DFT results

At the HSE level, InGaSb$_2$ (100) (P$\bar{4}$m2) [zincblende (110)] on top of InAs (110) (F$\bar{4}$3m) (remark: not checked against measurements) shows a hole barrier from InGaSb$_2$ into InAs of 0.70 eV and an electron barrier from InAs into InGaSb$_2$ of 0.53 eV.
According to HSE06 with spin–orbit coupling, the interface of Al$_x$Ga$_{1-x}$As (x = 0.375) with AlAs$_{1-x}$P$_x$ (x = 0.25) grown on Al$_{0.375}$Ga$_{0.625}$As(001) has an electron barrier from Al$_{0.375}$Ga$_{0.625}$As into AlAs$_{0.75}$P$_{0.25}$ of -0.319 eV, a hole barrier from Al$_{0.375}$Ga$_{0.625}$As into AlAs$_{0.75}$P$_{0.25}$ of 0.445 eV, a calculated bandgap of Al$_{0.375}$Ga$_{0.625}$As of 1.807 eV and a calculated bandgap of AlAs$_{0.75}$P$_{0.25}$ of 1.933 eV.
At the r²SCAN+rVV10 with HSE06 band edges level, Ir (001) on a BaO (001) substrate shows a Schottky barrier height for electrons of 1.90 eV.
At the r²SCAN+rVV10 level, Li$_3$NbO$_4$ (100) (I$\bar{4}$3m) on top of KAuO$_2$ (010) (Pmmm) shows an ideal work of separation of 0.30 J/m2, a minimum distance across the interface d$_{min}$ of 2.76 Å and an interface dipole potential step ΔV of 0.56 eV.
According to r²SCAN, Zr$_5$Si$_3$/Si (001), with segregated In has an interface energy E$_{int}$ of 0.90 J/m2.
According to r²SCAN+rVV10 with HSE06 band edges, AgGaTe$_2$ (110) (I$\bar{4}$2d) on top of InAs (110) (F$\bar{4}$3m) (remark: not checked against measurements) has a hole barrier from AgGaTe$_2$ into InAs of 0.05 eV and an electron barrier from InAs into AgGaTe$_2$ of 0.82 eV.
At the r²SCAN with HSE06 band edges level, crystalline Mo3W on amorphous Al2O3 with 7 O/nm² between them (remark: a learned potential made the glass; doubtful) shows a Schottky barrier height for holes of 3.166 eV.
At the r²SCAN+rVV10 with HSE06 band edges level, Fd-3m Si(110) on Fd-3m Bi2Sn2O7(110) shows a hole barrier from Si into Bi$_2$Sn$_2$O$_7$ of 2.13 eV.